Task: estimate the r2SCAN+rVV10 result for a surface Ta atom (bonded to 5 N, and to Br of the adsorbate; 0.5 Å below the adsorbate-free surface's top heavy atom; one of 2 alike) beside reacted Br2 (split into 2 × Br (on Ta)) on adsorbate-free cubic-phase TaN(100) with structural distortion (adsorbed at a surface density of 0.65 × 10¹⁴ per cm²) (remark: the thin slab distorts; the surface is metastable, as it has a lower form; other products may be lower).
Answer: smallest bonded Ta–N distance 2.20 Å, maximum Ta–N bond length 2.31 Å and d(Ta–Br_ads) 2.55 Å